According to revPBE, HfCo3C2 in P6/mmm has a volume per atom of 10.0 Å³/atom.